Simulation summary

HSE06 on r2SCAN geometries gives an O atom (bonded to 1 Ga and 3 Zn at 1.88 to 2.03 Å) in amorphous phase of InGaZnO4 (270 K/ps quench) (defect-free, quenched sample 6) (remark: such values missed their lab check; a learned potential made the glass) a ¹⁷O quadrupole coupling C_Q (eQV_zz/h) of 2.26 MHz.